DFT results

| crystal | system | functional | remark | result |
|---|---|---|---|---|
| dissociation of adsorbed SiI2N(CH3)2 into adsorbed N(CH3)2 and SiI2 on the Si-terminated C54 TiSi2(111) surface | - | rev-vdW-DF2 | - | N-Si distance in the transition state (breaking bond) 2.97 Å; magnitude of the transition state's imaginary frequency (rigid slab) 132 cm-1; net Bader charge on the adsorbate in the transition state -0.89 e; zero-point correction to the forward barrier -0.05 eV |
| Me-amd* + SiH* formation from SiHN(C(CH3)(NCH3))(CH3)* on (111)-oriented, Ni/Si-terminated NiSi | Me-amd: N,N'-dimethylacetamidinate | rev-vdW-DF2 | the saddle has no imaginary mode on a rigid slab | N-Si distance in the transition state (breaking bond) 1.99 Å; net Bader charge on the adsorbate in the transition state -0.39 e; zero-point correction to the forward barrier 0.00 eV |
| dissociation of SiH3N(C(CH3)(NCH(CH3)2))(CH(CH3)2)* into iPr-amd* and SiH3* on Si-terminated CoSi2(111) | iPr-amd: N,N'-diisopropylacetamidinate | rev-vdW-DF2 | - | N-Si distance in the transition state (breaking bond) 2.63 Å; magnitude of the transition state's imaginary frequency (rigid slab) 93 cm-1; net Bader charge on the adsorbate in the transition state -0.42 e; zero-point correction to the forward barrier -0.07 eV |
| SiIN(C(CH3)(NCH3))(CH3)* → Me-amd* + SiI* on the Ru/Si-terminated (110) surface of CsCl-type RuSi | Me-amd: N,N'-dimethylacetamidinate | rev-vdW-DF2 | the saddle has no imaginary mode on a rigid slab | N-Si distance in the transition state (breaking bond) 2.79 Å; net Bader charge on the adsorbate in the transition state -0.32 e; zero-point correction to the forward barrier -0.02 eV |